Calculated properties

| Compound | Case | Method | Remark | EA (Arrhenius) for volatile product desorption at 250 °C [eV] | log10 k_des (k_des in s⁻¹) for the gaseous product at 250 °C |
|---|---|---|---|---|---|
| a-Al2O3 with a surface OH coverage of 7.2 per nm² | reaction O-H* + Ru(EtCp)2 → O-Ru(EtCp)* + EtCpH (Ru(EtCp)2 = bis(ethylcyclopentadienyl)ruthenium) at a full inhibitor layer of (dimethylamino)trimethylsilane (bound by SiMe3(NMe2) + H* → SiC3H9* + C2H7N; 2.7 per nm²), less one molecule per cell,, in-plane cell area 1.11 nm², pressure of the gas 10 Pa | transition-state theory on rev-vdW-DF2//r2SCAN+rVV10 | not checked against measurements; one patch of a glass that a learned potential made; the slab has a lower form; with estimated vibrations | 1.01 | 10.4 |
| a-SiO2 with a surface OH coverage of 4.1 per nm² | reaction O-H* + Ru(EtCp)(dmpd) → O-Ru(EtCp)* + Hdmpd (Ru(EtCp)(dmpd) = (2,4-dimethylpentadienyl)(ethylcyclopentadienyl)ruthenium) at a full inhibitor layer of bis(dimethylamino)dimethylsilane (bound by SiMe2(NMe2)2 + H* → SiC4H12N* + C2H7N; 2.1 per nm²), less one molecule per cell,, in-plane cell area 1.45 nm², pressure of the gas 10 Pa | transition-state theory on rev-vdW-DF2//r2SCAN+rVV10 | not checked against measurements; one patch of a glass that a learned potential made; the reference layer relaxed to a lower form; the slab has a lower form; with estimated vibrations | 0.90 | 11.0 |